r2SCAN+rVV10 gives a top Hf atom (originally bonded to 4 O and 3 Cl) carrying 1 tfac (the surface has 1 Cl fewer; tfac = trifluoroacetylacetonate) on chlorinated m-HfO2(-111) with 9.2 Cl/nm² (1.31 nm² slab cell) (remark: includes the strain of a crowded layer) a Bader charge of the Hf atom of 2.61 e, a total Bader charge of the ligands of -0.62 e, an outward displacement of the Hf atom of 2.63 Å, a length of the Hf atom's shortest bond to the surface of 2.03 Å and a number of the Hf atom's remaining bonds to the surface of 3.